First-principles data

| crystal | space group | case | method | result |
|---|---|---|---|---|
| Sn$_2$Se$_3$ | No. 164 | - | r²SCAN | phonon energy below which half of the resistivity at 77 K lies 7.9 meV |
| CoAl2O4 | Fd-3m | at 300 K | r²SCAN+U | frequency below which heat is carried in 100 nm grains (50%) 142 cm-1; frequency below which heat is carried in 100 nm grains (90%) 363 cm-1 |